Computed values

compound  space group  method  volumetric mass density [g/cm³]  formation energy with respect to competing phases [meV per atom]  atomization energy per atom [eV/atom]
Ba2Ge  #225  r2SCAN  4.47  37  3.25